| formula | system | functional | remark | result |
|---|---|---|---|---|
| reaction Mo(CH2CHCH2)Cp(CO)2* → Mo(CH2CHCH2)Cp(CO)* + CO* on Mo(110) precovered with 11.4 O per nm² | A = 1.75 nm² | r2SCAN+rVV10//rev-vdW-DF2 | the same calculation in rev-vdW-DF2 missed its lab check on clean surfaces' barriers; the layer has a lower arrangement that the search missed; the layer rearranges into a higher form than its reference, and a lower one may exist; only an estimate, as no saddle converged | TS energy vs. gas-phase reactant -0.99 eV; coverage-induced shift of the transition-state energy from its clean-surface value, both relative to the gas phase 4.33 eV |
| dissociation of adsorbed HCOOH into adsorbed COOH and H on F-precovered Ru(0001) (11.8 F atoms per nm²) | A = 1.02 nm² | rev-vdW-DF2 | this method missed its lab check on clean surfaces' barriers; any barrier to entering the layer is left out | TS energy vs. gas-phase reactant 0.20 eV |